Relaxed structures from a DFT study of Ru at the coincidence interface of Ir(111) with N-terminated WC-type TaN(0001)

They can include metastable forms and reference structures, such as a clean host or a free molecule. Learned potentials proposed many of the starting structures, and made any amorphous part.

A periodic cell (Ir92N52RuTa39), relaxed in r2SCAN with the first 42 atoms held:
184
Lattice="10.8748 0 0 -5.4374 9.4178 0 -0.4424 0.3898 22.8331" pbc="T T T"
Ta 2.518 2.429 19.241
Ta 5.437 3.144 19.211
Ta 8.373 3.817 19.227
Ta 0.431 4.548 19.25
Ta 3.359 5.335 19.235
Ta 6.307 6.026 19.199
Ta -1.634 6.714 19.235
Ta -3.7 8.926 19.242
Ta 7.546 0.942 19.285
Ta -0.363 1.655 19.287
Ta 1.271 7.481 19.29
Ta 4.24 8.224 19.278
Ta -0.823 9.672 19.267
N 5.052 4.891 20.339
N -2.933 5.482 20.339
N 4.171 2.059 20.404
N 7.041 2.669 20.366
N -0.926 3.288 20.415
N 2.119 4.188 20.413
N -0.013 6.172 20.416
N 3.01 7.044 20.401
N 6.004 7.678 20.366
N -2.02 8.349 20.378
N 9.274 0.473 20.512
N 1.413 1.151 20.454
N 0.789 9.212 20.477
Ir 5.238 0.463 22.201
Ir -0.283 5.341 22.249
Ir -0.427 0.524 22.306
Ir 2.227 0.54 22.324
Ir 7.886 0.484 22.339
Ir 3.841 2.701 22.312
Ir 6.597 2.845 22.31
Ir -1.568 2.986 22.341
Ir 2.414 5.045 22.276
Ir 5.122 5.132 22.324
Ir -3.023 5.276 22.327
Ir 3.671 7.456 22.255
Ir -4.503 7.576 22.338
Ir -1.763 7.695 22.265
Ir 1.035 7.58 22.386
Ir 1.052 2.857 22.463
Ir -1.246 8.754 1.645
Ir 0.118 1.695 1.722
Ir 2.86 1.654 1.713
Ir 5.602 1.658 1.658
Ir 8.314 1.709 1.679
Ir 4.221 3.995 1.672
Ir 6.936 4.041 1.654
Ir -1.227 4.091 1.685
Ir 1.485 4.051 1.704
Ir -2.61 6.416 1.666
Ir 0.106 6.416 1.679
Ir 2.837 6.351 1.669
Ir 5.536 6.366 1.666
Ir -3.999 8.736 1.69
Ir 4.201 8.732 1.686
Ir 1.5 8.751 1.68
Ir 1.487 0.904 3.922
Ir 4.22 0.889 3.88
Ir 6.929 0.894 3.887
Ir 9.633 0.906 3.911
Ir 2.855 3.234 3.885
Ir 5.572 3.241 3.884
Ir 0.119 3.271 3.908
Ir 8.277 3.26 3.888
Ir -1.244 5.622 3.904
Ir 1.494 5.596 3.91
Ir 4.201 5.588 3.888
Ir 6.913 5.604 3.885
Ir -2.587 7.967 3.89
Ir 0.141 7.968 3.912
Ir 2.852 7.956 3.881
Ir 5.549 7.951 3.903
Ir 0.127 0.119 6.105
Ir 2.856 0.12 6.109
Ir 5.58 0.109 6.131
Ir -1.243 2.478 6.125
Ir 1.482 2.48 6.127
Ir 4.211 2.467 6.126
Ir 6.922 2.469 6.124
Ir -2.603 4.827 6.127
Ir 0.122 4.834 6.128
Ir 2.837 4.82 6.131
Ir 5.563 4.809 6.122
Ir -3.946 7.18 6.103
Ir -1.228 7.186 6.112
Ir 1.49 7.173 6.122
Ir 4.208 7.165 6.107
Ir 2.846 9.518 6.123
Ir 0.069 1.7 8.331
Ir 2.838 1.708 8.335
Ir 6.9 4.028 8.344
Ir -2.549 6.447 8.337
Ir 0.148 6.404 8.335
Ir 5.581 6.353 8.326
Ir 4.221 8.728 8.323
Ir -3.938 8.772 8.302
Ir -1.186 8.785 8.337
Ir 5.584 1.674 8.357
Ir 8.251 1.653 8.36
Ir 4.183 4.005 8.352
Ir -1.286 4.09 8.372
Ir 1.436 4.054 8.364
Ir 2.844 6.344 8.358
Ir 1.498 8.668 8.389
Ir -2.52 8.097 10.446
Ru 9.585 0.814 10.473
Ir 1.419 0.951 10.454
Ir 4.207 1.084 10.504
Ir 7.997 3.105 10.54
Ir -0.099 3.268 10.499
Ir 2.659 3.326 10.525
Ir 4.405 5.414 10.516
Ir 7.115 5.641 10.528
Ir -1.015 5.901 10.523
Ir 2.988 7.79 10.488
Ir 5.639 7.937 10.453
Ir 6.885 0.655 10.561
N -0.004 6.259 12.233
N 4.246 1.924 12.299
N 7.136 2.681 12.292
N 2.144 4.06 12.3
N 5.019 4.808 12.3
N -2.947 5.538 12.343
N 2.916 7.071 12.317
N 0.89 9.21 12.278
N 9.278 0.503 12.408
N 1.295 1.152 12.42
N -0.724 3.304 12.374
N 5.852 7.779 12.418
N -2.128 8.403 12.366
Ta 0.461 4.599 13.444
Ta 3.357 5.329 13.447
Ta 1.235 7.483 13.431
Ta -0.808 9.639 13.447
Ta 7.549 0.974 13.482
Ta -0.381 1.68 13.545
Ta 2.568 2.406 13.478
Ta 5.47 3.134 13.471
Ta 8.407 3.838 13.48
Ta 6.267 6.013 13.474
Ta -1.644 6.716 13.464
Ta 4.178 8.205 13.524
Ta -3.732 8.912 13.545
N 2.122 4.107 14.946
N 5.041 4.829 14.948
N 0.024 6.259 14.942
N 9.213 0.471 15.009
N 1.289 1.198 15.005
N 4.209 1.92 14.955
N 7.136 2.638 14.959
N -0.81 3.359 14.984
N -2.897 5.522 14.957
N 2.94 6.998 14.965
N 5.873 7.713 14.994
N -2.061 8.431 14.976
N 0.847 9.165 14.952
Ta 5.458 3.127 16.347
Ta 7.549 0.949 16.384
Ta -0.391 1.676 16.402
Ta 2.536 2.409 16.368
Ta 8.392 3.842 16.361
Ta 0.442 4.575 16.356
Ta 3.363 5.308 16.351
Ta 6.297 6.024 16.352
Ta -1.643 6.744 16.355
Ta 1.275 7.476 16.363
Ta 4.2 8.199 16.389
Ta -3.733 8.923 16.384
Ta -0.811 9.648 16.363
N 5.03 4.827 17.732
N -2.898 5.535 17.737
N 9.232 0.466 17.813
N 1.292 1.199 17.78
N 4.204 1.927 17.762
N 7.129 2.625 17.759
N -0.812 3.358 17.771
N 2.102 4.106 17.755
N 0.029 6.264 17.771
N 2.934 7 17.775
N 5.885 7.719 17.762
N -2.047 8.445 17.762
N 0.858 9.164 17.802

A periodic cell (Ir92N52RuTa39), relaxed in r2SCAN with the first 42 atoms held:
184
Lattice="10.8748 0 0 -5.4374 9.4178 0 -0.4424 0.3898 22.8331" pbc="T T T"
Ta 2.518 2.429 19.241
Ta 5.437 3.144 19.211
Ta 8.373 3.817 19.227
Ta 0.431 4.548 19.25
Ta 3.359 5.335 19.235
Ta 6.307 6.026 19.199
Ta -1.634 6.714 19.235
Ta -3.7 8.926 19.242
Ta 7.546 0.942 19.285
Ta -0.363 1.655 19.287
Ta 1.271 7.481 19.29
Ta 4.24 8.224 19.278
Ta -0.823 9.672 19.267
N 5.052 4.891 20.339
N -2.933 5.482 20.339
N 4.171 2.059 20.404
N 7.041 2.669 20.366
N -0.926 3.288 20.415
N 2.119 4.188 20.413
N -0.013 6.172 20.416
N 3.01 7.044 20.401
N 6.004 7.678 20.366
N -2.02 8.349 20.378
N 9.274 0.473 20.512
N 1.413 1.151 20.454
N 0.789 9.212 20.477
Ir 5.238 0.463 22.201
Ir -0.283 5.341 22.249
Ir -0.427 0.524 22.306
Ir 2.227 0.54 22.324
Ir 7.886 0.484 22.339
Ir 3.841 2.701 22.312
Ir 6.597 2.845 22.31
Ir -1.568 2.986 22.341
Ir 2.414 5.045 22.276
Ir 5.122 5.132 22.324
Ir -3.023 5.276 22.327
Ir 3.671 7.456 22.255
Ir -4.503 7.576 22.338
Ir -1.763 7.695 22.265
Ir 1.035 7.58 22.386
Ir 1.052 2.857 22.463
Ir -1.247 8.753 1.645
Ir 0.118 1.695 1.721
Ir 2.859 1.653 1.712
Ir 5.602 1.657 1.659
Ir 8.314 1.708 1.679
Ir 1.485 4.05 1.704
Ir 4.22 3.993 1.667
Ir 6.936 4.039 1.654
Ir -1.227 4.09 1.685
Ir 2.836 6.35 1.668
Ir -2.61 6.416 1.665
Ir 0.105 6.415 1.679
Ir 5.536 6.364 1.666
Ir -3.999 8.735 1.692
Ir 1.501 8.749 1.68
Ir 4.201 8.73 1.686
Ir 1.486 0.902 3.922
Ir 4.221 0.888 3.876
Ir 6.928 0.893 3.885
Ir 9.631 0.904 3.907
Ir 2.855 3.232 3.885
Ir 5.571 3.24 3.884
Ir 0.119 3.269 3.908
Ir 8.275 3.258 3.887
Ir -1.246 5.62 3.904
Ir 1.493 5.594 3.909
Ir 4.201 5.587 3.889
Ir 6.912 5.601 3.881
Ir 5.55 7.949 3.904
Ir -2.588 7.966 3.892
Ir 0.14 7.967 3.912
Ir 2.852 7.954 3.88
Ir 0.134 0.114 6.11
Ir 2.85 0.114 6.117
Ir 5.577 0.107 6.129
Ir -1.244 2.475 6.124
Ir 1.479 2.474 6.13
Ir 4.209 2.464 6.124
Ir 6.922 2.466 6.126
Ir -2.604 4.826 6.124
Ir 0.119 4.832 6.128
Ir 2.836 4.816 6.13
Ir 5.562 4.806 6.12
Ir -3.945 7.182 6.109
Ir -1.231 7.184 6.113
Ir 1.488 7.171 6.121
Ir 4.209 7.164 6.108
Ir 2.846 9.514 6.12
Ir 0.081 1.687 8.32
Ir 2.832 1.692 8.334
Ir 8.242 1.659 8.338
Ir 4.181 4 8.349
Ir 6.896 4.03 8.341
Ir 0.144 6.402 8.333
Ir 5.587 6.357 8.324
Ir -2.555 6.458 8.336
Ir 4.237 8.706 8.303
Ru -3.942 8.769 8.31
Ir -1.2 8.783 8.331
Ir 5.579 1.67 8.355
Ir -1.29 4.089 8.371
Ir 1.434 4.05 8.365
Ir 2.84 6.338 8.357
Ir 1.499 8.666 8.387
Ir 1.426 0.949 10.449
Ir 5.641 7.927 10.447
Ir -2.523 8.089 10.44
Ir 9.583 0.807 10.469
Ir 4.204 1.074 10.502
Ir 7.997 3.107 10.534
Ir -0.102 3.262 10.496
Ir 2.658 3.323 10.526
Ir 4.399 5.412 10.513
Ir 7.111 5.642 10.526
Ir -1.016 5.895 10.521
Ir 2.986 7.78 10.48
Ir 6.873 0.657 10.559
N -0.003 6.261 12.233
N 4.248 1.924 12.296
N 7.14 2.681 12.291
N 2.147 4.061 12.301
N 5.019 4.808 12.299
N -2.946 5.539 12.341
N 2.914 7.077 12.318
N 0.892 9.211 12.279
N 9.29 0.51 12.416
N 1.297 1.148 12.422
N -0.715 3.306 12.379
N 5.857 7.785 12.417
N -2.134 8.406 12.366
Ta 0.463 4.602 13.445
Ta 3.359 5.331 13.446
Ta 1.236 7.484 13.434
Ta -0.807 9.64 13.447
Ta 7.549 0.975 13.483
Ta 2.57 2.406 13.476
Ta 5.472 3.134 13.47
Ta 8.408 3.84 13.479
Ta 6.267 6.015 13.472
Ta -1.643 6.719 13.462
Ta 4.18 8.203 13.525
Ta -3.729 8.914 13.547
Ta -0.377 1.686 13.556
N 2.124 4.109 14.947
N 5.042 4.83 14.948
N 0.025 6.261 14.943
N 9.215 0.473 15.008
N 1.292 1.2 15.007
N 4.21 1.922 14.954
N 7.137 2.64 14.959
N -0.809 3.362 14.987
N -2.897 5.523 14.956
N 2.94 6.999 14.966
N 5.873 7.712 14.994
N -2.059 8.432 14.976
N 0.847 9.166 14.953
Ta 5.459 3.128 16.347
Ta 7.55 0.95 16.384
Ta -0.39 1.678 16.404
Ta 2.537 2.41 16.368
Ta 8.392 3.844 16.361
Ta 0.443 4.577 16.357
Ta 3.364 5.309 16.351
Ta 6.298 6.024 16.352
Ta -1.643 6.746 16.355
Ta 1.275 7.477 16.363
Ta 4.201 8.2 16.39
Ta -3.732 8.924 16.385
Ta -0.81 9.649 16.363
N 5.031 4.827 17.732
N -2.897 5.535 17.737
N 9.233 0.466 17.814
N 1.293 1.2 17.781
N 4.204 1.927 17.762
N 7.129 2.626 17.758
N -0.812 3.359 17.772
N 2.103 4.106 17.756
N 0.029 6.265 17.771
N 2.935 7 17.775
N 5.886 7.719 17.762
N -2.046 8.445 17.762
N 0.859 9.165 17.802

A periodic cell (Ir92N52RuTa39), relaxed in r2SCAN with the first 42 atoms held:
184
Lattice="10.8748 0 0 -5.4374 9.4178 0 -0.4424 0.3898 22.8331" pbc="T T T"
Ta 2.518 2.429 19.241
Ta 5.437 3.144 19.211
Ta 8.373 3.817 19.227
Ta 0.431 4.548 19.25
Ta 3.359 5.335 19.235
Ta 6.307 6.026 19.199
Ta -1.634 6.714 19.235
Ta -3.7 8.926 19.242
Ta 7.546 0.942 19.285
Ta -0.363 1.655 19.287
Ta 1.271 7.481 19.29
Ta 4.24 8.224 19.278
Ta -0.823 9.672 19.267
N 5.052 4.891 20.339
N -2.933 5.482 20.339
N 4.171 2.059 20.404
N 7.041 2.669 20.366
N -0.926 3.288 20.415
N 2.119 4.188 20.413
N -0.013 6.172 20.416
N 3.01 7.044 20.401
N 6.004 7.678 20.366
N -2.02 8.349 20.378
N 9.274 0.473 20.512
N 1.413 1.151 20.454
N 0.789 9.212 20.477
Ir 5.238 0.463 22.201
Ir -0.283 5.341 22.249
Ir -0.427 0.524 22.306
Ir 2.227 0.54 22.324
Ir 7.886 0.484 22.339
Ir 3.841 2.701 22.312
Ir 6.597 2.845 22.31
Ir -1.568 2.986 22.341
Ir 2.414 5.045 22.276
Ir 5.122 5.132 22.324
Ir -3.023 5.276 22.327
Ir 3.671 7.456 22.255
Ir -4.503 7.576 22.338
Ir -1.763 7.695 22.265
Ir 1.035 7.58 22.386
Ir 1.052 2.857 22.463
Ir -1.247 8.753 1.645
Ir 0.118 1.695 1.722
Ir 2.859 1.653 1.712
Ir 5.601 1.657 1.658
Ir 8.314 1.707 1.679
Ir 1.484 4.05 1.703
Ir 4.22 3.994 1.668
Ir 6.936 4.04 1.654
Ir -1.227 4.09 1.685
Ir -2.61 6.416 1.666
Ir 0.105 6.415 1.679
Ir 2.836 6.35 1.668
Ir 5.536 6.364 1.666
Ir -4 8.736 1.69
Ir 1.5 8.75 1.68
Ir 4.2 8.731 1.686
Ir 1.485 0.903 3.922
Ir 4.218 0.888 3.88
Ir 6.928 0.894 3.886
Ir 9.633 0.905 3.911
Ir 2.855 3.234 3.881
Ir 5.57 3.24 3.884
Ir 0.119 3.268 3.91
Ir 8.274 3.26 3.883
Ir -1.245 5.619 3.904
Ir 1.492 5.594 3.909
Ir 4.199 5.586 3.888
Ir 6.912 5.603 3.884
Ir 5.548 7.947 3.898
Ir -2.588 7.966 3.89
Ir 0.14 7.967 3.911
Ir 2.851 7.954 3.88
Ir 0.127 0.123 6.109
Ir 2.852 0.119 6.109
Ir 5.577 0.108 6.13
Ir -1.24 2.474 6.131
Ir 1.471 2.473 6.139
Ir 4.207 2.466 6.124
Ir 6.922 2.467 6.124
Ir -2.604 4.825 6.124
Ir 0.12 4.831 6.128
Ir 2.834 4.816 6.129
Ir 5.56 4.806 6.12
Ir -3.947 7.179 6.102
Ir -1.231 7.184 6.113
Ir 1.488 7.17 6.121
Ir 4.207 7.164 6.107
Ir 2.846 9.516 6.12
Ru 0.075 1.695 8.33
Ir 2.827 1.706 8.335
Ir 8.254 1.661 8.336
Ir 4.179 4 8.35
Ir 6.898 4.028 8.341
Ir 5.579 6.349 8.324
Ir -2.55 6.444 8.335
Ir 0.145 6.4 8.333
Ir 4.225 8.719 8.302
Ir -3.946 8.781 8.301
Ir -1.189 8.783 8.336
Ir 5.58 1.672 8.353
Ir 1.426 4.04 8.363
Ir -1.282 4.076 8.367
Ir 2.838 6.338 8.357
Ir 1.498 8.668 8.385
Ir -2.523 8.094 10.444
Ir 9.575 0.808 10.461
Ir 1.424 0.949 10.452
Ir 4.207 1.08 10.5
Ir 8 3.107 10.535
Ir -0.1 3.266 10.494
Ir 2.654 3.324 10.525
Ir 4.398 5.413 10.514
Ir 7.111 5.64 10.525
Ir -1.017 5.891 10.52
Ir 2.986 7.782 10.479
Ir 5.641 7.931 10.451
Ir 6.873 0.657 10.559
N -0.003 6.259 12.233
N 4.249 1.925 12.297
N 7.141 2.68 12.291
N 2.145 4.061 12.301
N 5.019 4.808 12.299
N -2.947 5.538 12.341
N 2.915 7.077 12.318
N 0.892 9.211 12.279
N 9.296 0.516 12.417
N 1.289 1.16 12.421
N -0.712 3.3 12.38
N 5.852 7.782 12.417
N -2.128 8.403 12.364
Ta 0.462 4.603 13.445
Ta 3.358 5.331 13.445
Ta 1.236 7.485 13.432
Ta -0.806 9.64 13.447
Ta 7.55 0.975 13.483
Ta 2.572 2.406 13.477
Ta 5.473 3.135 13.47
Ta 8.41 3.84 13.479
Ta 6.268 6.015 13.474
Ta -1.643 6.717 13.463
Ta 4.179 8.205 13.525
Ta -3.728 8.915 13.541
Ta -0.377 1.685 13.562
N 2.124 4.109 14.947
N 5.042 4.83 14.948
N 0.025 6.261 14.944
N 9.215 0.472 15.01
N 1.294 1.199 15.007
N 4.211 1.922 14.954
N 7.138 2.64 14.959
N -0.81 3.363 14.989
N -2.896 5.523 14.957
N 2.94 6.999 14.966
N 5.874 7.713 14.993
N -2.06 8.432 14.975
N 0.847 9.166 14.952
Ta 5.46 3.128 16.347
Ta 7.55 0.95 16.384
Ta -0.39 1.678 16.406
Ta 2.537 2.41 16.368
Ta 8.392 3.844 16.362
Ta 0.443 4.577 16.357
Ta 3.364 5.309 16.351
Ta 6.298 6.025 16.352
Ta -1.643 6.746 16.355
Ta 1.275 7.477 16.363
Ta 4.201 8.2 16.39
Ta -3.731 8.924 16.384
Ta -0.81 9.649 16.363
N 5.031 4.827 17.732
N -2.898 5.536 17.737
N 9.233 0.466 17.814
N 1.293 1.2 17.781
N 4.204 1.928 17.762
N 7.129 2.626 17.759
N -0.812 3.359 17.773
N 2.103 4.106 17.756
N 0.029 6.265 17.771
N 2.935 7 17.775
N 5.886 7.72 17.762
N -2.047 8.445 17.762
N 0.859 9.165 17.802

A periodic cell (Ir92N52RuTa39), relaxed in r2SCAN with the first 42 atoms held:
184
Lattice="10.8748 0 0 -5.4374 9.4178 0 -0.4424 0.3898 22.8331" pbc="T T T"
Ta 2.518 2.429 19.241
Ta 5.437 3.144 19.211
Ta 8.373 3.817 19.227
Ta 0.431 4.548 19.25
Ta 3.359 5.335 19.235
Ta 6.307 6.026 19.199
Ta -1.634 6.714 19.235
Ta -3.7 8.926 19.242
Ta 7.546 0.942 19.285
Ta -0.363 1.655 19.287
Ta 1.271 7.481 19.29
Ta 4.24 8.224 19.278
Ta -0.823 9.672 19.267
N 5.052 4.891 20.339
N -2.933 5.482 20.339
N 4.171 2.059 20.404
N 7.041 2.669 20.366
N -0.926 3.288 20.415
N 2.119 4.188 20.413
N -0.013 6.172 20.416
N 3.01 7.044 20.401
N 6.004 7.678 20.366
N -2.02 8.349 20.378
N 9.274 0.473 20.512
N 1.413 1.151 20.454
N 0.789 9.212 20.477
Ir 5.238 0.463 22.201
Ir -0.283 5.341 22.249
Ir -0.427 0.524 22.306
Ir 2.227 0.54 22.324
Ir 7.886 0.484 22.339
Ir 3.841 2.701 22.312
Ir 6.597 2.845 22.31
Ir -1.568 2.986 22.341
Ir 2.414 5.045 22.276
Ir 5.122 5.132 22.324
Ir -3.023 5.276 22.327
Ir 3.671 7.456 22.255
Ir -4.503 7.576 22.338
Ir -1.763 7.695 22.265
Ir 1.035 7.58 22.386
Ir 1.052 2.857 22.463
Ir -1.247 8.753 1.645
Ir 0.118 1.696 1.722
Ir 2.86 1.654 1.713
Ir 5.601 1.657 1.658
Ir 8.314 1.708 1.68
Ir 4.22 3.994 1.668
Ir 6.936 4.04 1.654
Ir -1.227 4.091 1.685
Ir 1.485 4.05 1.704
Ir 2.836 6.35 1.669
Ir -2.61 6.415 1.667
Ir 0.105 6.414 1.679
Ir 5.536 6.364 1.666
Ir -3.999 8.736 1.69
Ir 1.5 8.75 1.681
Ir 4.2 8.732 1.686
Ir 1.486 0.902 3.921
Ir 4.219 0.888 3.88
Ir 6.928 0.894 3.885
Ir 9.631 0.904 3.908
Ir 2.854 3.233 3.885
Ir 5.571 3.241 3.885
Ir 0.118 3.271 3.908
Ir 8.275 3.258 3.884
Ir -1.245 5.621 3.906
Ir 1.492 5.596 3.91
Ir 4.201 5.587 3.89
Ir 6.913 5.603 3.887
Ir 5.547 7.95 3.898
Ir -2.588 7.965 3.891
Ir 0.142 7.968 3.907
Ir 2.851 7.954 3.88
Ir 0.127 0.117 6.101
Ir 2.854 0.116 6.108
Ir 5.578 0.106 6.13
Ir -1.244 2.477 6.123
Ir 1.477 2.477 6.131
Ir 4.21 2.465 6.126
Ir 6.923 2.468 6.125
Ir -2.603 4.831 6.133
Ir 0.118 4.833 6.128
Ir 2.835 4.818 6.131
Ir 5.563 4.808 6.121
Ir -3.94 7.175 6.111
Ir -1.235 7.181 6.12
Ir 1.485 7.171 6.123
Ir 4.209 7.164 6.108
Ir 2.844 9.515 6.122
Ir 0.073 1.699 8.321
Ir 2.84 1.704 8.333
Ir 8.24 1.664 8.337
Ir 6.903 4.039 8.34
Ir 5.591 6.349 8.325
Ir 0.133 6.403 8.327
Ru -2.545 6.454 8.345
Ir 4.222 8.708 8.303
Ir -3.934 8.76 8.3
Ir -1.197 8.768 8.333
Ir 5.58 1.675 8.357
Ir 4.182 4.003 8.351
Ir -1.294 4.106 8.378
Ir 1.433 4.055 8.364
Ir 2.839 6.339 8.358
Ir 1.496 8.668 8.388
Ir -2.526 8.097 10.439
Ir 9.581 0.811 10.468
Ir 1.425 0.948 10.455
Ir 4.206 1.078 10.502
Ir 7.998 3.114 10.534
Ir -0.099 3.263 10.498
Ir 2.657 3.325 10.525
Ir 4.398 5.414 10.516
Ir 7.111 5.642 10.513
Ir -1.034 5.872 10.518
Ir 2.987 7.781 10.481
Ir 5.642 7.928 10.451
Ir 6.873 0.661 10.56
N -0.006 6.264 12.23
N 4.249 1.923 12.297
N 7.139 2.68 12.29
N 2.147 4.061 12.301
N 5.019 4.811 12.3
N -2.95 5.543 12.337
N 2.915 7.077 12.318
N 0.892 9.212 12.279
N 9.29 0.511 12.415
N 1.295 1.156 12.421
N -0.716 3.304 12.379
N 5.854 7.778 12.418
N -2.127 8.396 12.364
Ta 0.462 4.604 13.442
Ta 3.358 5.331 13.446
Ta 1.235 7.484 13.431
Ta -0.808 9.639 13.446
Ta 7.549 0.975 13.483
Ta 2.571 2.406 13.477
Ta 5.471 3.135 13.47
Ta 8.407 3.84 13.477
Ta 6.266 6.013 13.477
Ta -1.643 6.714 13.462
Ta 4.18 8.204 13.526
Ta -3.729 8.914 13.54
Ta -0.378 1.685 13.558
N 2.123 4.109 14.947
N 5.041 4.829 14.95
N 0.024 6.26 14.943
N 9.214 0.473 15.008
N 1.292 1.199 15.006
N 4.21 1.921 14.955
N 7.137 2.64 14.958
N -0.81 3.362 14.987
N -2.898 5.522 14.956
N 2.94 6.999 14.966
N 5.873 7.713 14.994
N -2.06 8.432 14.975
N 0.847 9.166 14.952
Ta 5.459 3.128 16.347
Ta 7.549 0.95 16.384
Ta -0.39 1.678 16.404
Ta 2.537 2.41 16.368
Ta 8.392 3.844 16.361
Ta 0.443 4.576 16.357
Ta 3.363 5.309 16.351
Ta 6.298 6.024 16.352
Ta -1.643 6.745 16.355
Ta 1.275 7.476 16.362
Ta 4.201 8.2 16.39
Ta -3.732 8.924 16.384
Ta -0.811 9.648 16.363
N 5.03 4.827 17.732
N -2.898 5.535 17.737
N 9.233 0.466 17.814
N 1.293 1.199 17.781
N 4.204 1.927 17.762
N 7.129 2.625 17.758
N -0.812 3.359 17.772
N 2.103 4.106 17.756
N 0.029 6.265 17.771
N 2.934 7 17.775
N 5.886 7.72 17.762
N -2.047 8.445 17.762
N 0.858 9.165 17.802

A periodic cell (Ir92N52RuTa39), relaxed in r2SCAN with the first 42 atoms held:
184
Lattice="10.8748 0 0 -5.4374 9.4178 0 -0.4424 0.3898 22.8331" pbc="T T T"
Ta 2.518 2.429 19.241
Ta 5.437 3.144 19.211
Ta 8.373 3.817 19.227
Ta 0.431 4.548 19.25
Ta 3.359 5.335 19.235
Ta 6.307 6.026 19.199
Ta -1.634 6.714 19.235
Ta -3.7 8.926 19.242
Ta 7.546 0.942 19.285
Ta -0.363 1.655 19.287
Ta 1.271 7.481 19.29
Ta 4.24 8.224 19.278
Ta -0.823 9.672 19.267
N 5.052 4.891 20.339
N -2.933 5.482 20.339
N 4.171 2.059 20.404
N 7.041 2.669 20.366
N -0.926 3.288 20.415
N 2.119 4.188 20.413
N -0.013 6.172 20.416
N 3.01 7.044 20.401
N 6.004 7.678 20.366
N -2.02 8.349 20.378
N 9.274 0.473 20.512
N 1.413 1.151 20.454
N 0.789 9.212 20.477
Ir 5.238 0.463 22.201
Ir -0.283 5.341 22.249
Ir -0.427 0.524 22.306
Ir 2.227 0.54 22.324
Ir 7.886 0.484 22.339
Ir 3.841 2.701 22.312
Ir 6.597 2.845 22.31
Ir -1.568 2.986 22.341
Ir 2.414 5.045 22.276
Ir 5.122 5.132 22.324
Ir -3.023 5.276 22.327
Ir 3.671 7.456 22.255
Ir -4.503 7.576 22.338
Ir -1.763 7.695 22.265
Ir 1.035 7.58 22.386
Ir 1.052 2.857 22.463
Ir -1.245 8.753 1.645
Ir 0.119 1.696 1.722
Ir 2.861 1.654 1.712
Ir 5.603 1.657 1.658
Ir 8.315 1.708 1.678
Ir 1.487 4.05 1.704
Ir 4.221 3.994 1.668
Ir 6.937 4.04 1.654
Ir -1.226 4.09 1.686
Ir -2.608 6.415 1.666
Ir 0.107 6.414 1.679
Ir 2.838 6.35 1.669
Ir 5.538 6.365 1.67
Ir -3.998 8.736 1.691
Ir 1.501 8.75 1.681
Ir 4.202 8.732 1.687
Ir 1.489 0.904 3.922
Ir 4.221 0.888 3.88
Ir 6.93 0.894 3.886
Ir 9.634 0.906 3.911
Ir 2.857 3.233 3.884
Ir 5.574 3.24 3.885
Ir 0.122 3.27 3.91
Ir 8.279 3.258 3.889
Ir -1.242 5.619 3.905
Ir 1.495 5.595 3.91
Ir 4.202 5.587 3.89
Ir 6.916 5.601 3.885
Ir 5.551 7.949 3.901
Ir -2.584 7.965 3.89
Ir 0.143 7.967 3.912
Ir 2.853 7.955 3.88
Ir 0.131 0.115 6.099
Ir 2.857 0.118 6.108
Ir 5.581 0.106 6.129
Ir -1.239 2.477 6.128
Ir 1.481 2.476 6.133
Ir 4.212 2.466 6.124
Ir 6.927 2.468 6.128
Ir -2.598 4.826 6.129
Ir 0.124 4.831 6.133
Ir 2.841 4.818 6.126
Ir 5.567 4.807 6.12
Ir -3.943 7.178 6.103
Ir -1.226 7.182 6.113
Ir 1.49 7.17 6.122
Ir 4.211 7.165 6.109
Ir 2.849 9.516 6.122
Ir 0.075 1.716 8.337
Ir 2.844 1.705 8.333
Ir 8.244 1.662 8.341
Ir 6.904 4.029 8.344
Ir 5.584 6.348 8.325
Ir -2.544 6.442 8.338
Ir 0.151 6.4 8.338
Ir 4.225 8.714 8.307
Ir -3.937 8.772 8.3
Ir -1.184 8.78 8.337
Ir 5.584 1.672 8.356
Ir 4.186 4.002 8.351
Ir -1.267 4.084 8.414
Ir 1.442 4.051 8.373
Ir 2.843 6.339 8.355
Ir 1.502 8.667 8.389
Ir -2.521 8.094 10.447
Ir 9.591 0.823 10.473
Ir 1.423 0.954 10.451
Ir 4.211 1.07 10.502
Ir 8.001 3.111 10.536
Ru -0.086 3.249 10.535
Ir 2.678 3.315 10.525
Ir 4.4 5.418 10.515
Ir 7.109 5.64 10.526
Ir -1.02 5.888 10.519
Ir 2.981 7.778 10.481
Ir 5.641 7.929 10.451
Ir 6.878 0.659 10.563
N -0.011 6.256 12.23
N 4.242 1.925 12.295
N 7.132 2.684 12.291
N 2.125 4.057 12.286
N 5.013 4.809 12.3
N -2.956 5.54 12.344
N 2.909 7.075 12.317
N 0.887 9.211 12.279
N 9.282 0.508 12.413
N 1.289 1.154 12.417
N -0.756 3.322 12.373
N 5.846 7.786 12.418
N -2.133 8.404 12.366
Ta 0.457 4.594 13.442
Ta 3.349 5.327 13.442
Ta 1.229 7.482 13.431
Ta -0.811 9.642 13.448
Ta 7.544 0.976 13.483
Ta -0.378 1.695 13.543
Ta 2.564 2.409 13.479
Ta 5.465 3.135 13.471
Ta 8.396 3.841 13.484
Ta 6.26 6.018 13.475
Ta -1.648 6.717 13.462
Ta 4.173 8.204 13.525
Ta -3.731 8.916 13.544
N 2.12 4.108 14.945
N 5.037 4.83 14.948
N 0.021 6.261 14.941
N 9.212 0.475 15.005
N 1.288 1.202 15.003
N 4.207 1.922 14.955
N 7.133 2.639 14.96
N -0.811 3.361 14.989
N -2.901 5.525 14.958
N 2.935 6.999 14.964
N 5.869 7.714 14.992
N -2.063 8.433 14.975
N 0.844 9.166 14.952
Ta 5.456 3.128 16.347
Ta 3.361 5.309 16.35
Ta 7.547 0.95 16.384
Ta -0.392 1.679 16.402
Ta 2.534 2.411 16.368
Ta 8.39 3.844 16.363
Ta 0.44 4.577 16.357
Ta 6.295 6.025 16.352
Ta -1.645 6.746 16.355
Ta 1.272 7.477 16.362
Ta 4.198 8.201 16.389
Ta -3.735 8.925 16.384
Ta -0.813 9.649 16.363
N 5.028 4.828 17.732
N -2.9 5.536 17.737
N 9.232 0.466 17.813
N 1.29 1.2 17.78
N 4.202 1.928 17.762
N 7.127 2.625 17.759
N -0.813 3.359 17.772
N 2.101 4.107 17.755
N 0.027 6.265 17.771
N 2.933 7 17.775
N 5.884 7.72 17.762
N -2.048 8.445 17.761
N 0.857 9.165 17.802
